DFT results

Q: What does DFT (r2SCAN) give for Hf2ZrGeO8 (space group No. 121)?
A: The highest figure of merit for piezoelectric energy harvesting is 134 GPa.

Q: What does DFT (r2SCAN) give for CaBi2HfO6 (calcium bismuth hafnium oxide) (space group No. 146)?
A: The highest figure of merit for piezoelectric energy harvesting is 80.2 GPa.